DFT results

* MgCoGe in P4/nmm: GGA-PBEsol (remark: without LO-TO splitting) maximum zone-center phonon frequency (no LO-TO splitting) 301 cm-1
* ZnPtHfMg in F-43m, cubic, +0.75% biaxial strain in the (001) plane: LDA atomic volume 16 Å^3/atom
* Zn2Ag2TeO6 in C2/m, monoclinic, at 4 GPa: TPSSh calculated band gap 1.5 eV
* Ga4P3Sb in I-42m, tetragonal: M06-SX calculated band gap 1.6 eV
* Ba2GeSe4 in Ama2, orthorhombic: HISS calculated minimum vertical band gap 3.288 eV
* NiZnSc4Mg4 in Cmmm, orthorhombic: BEEF-vdW atomic volume 21 Å^3/atom
* Al2In2N3P in C2, monoclinic: PET-OMAD-S (machine-learned potential) formation energy per atom -0.5 eV per atom
* Co2P2O7 in C2/m: HSE calculated density 4.045 g/cm³, mean NN distance 1.625 Å, length of lattice vector a 6.534 Å, cell length b 8.397 Å, c-axis length 4.488 Å, conventional unit-cell parameter β 103.3 degrees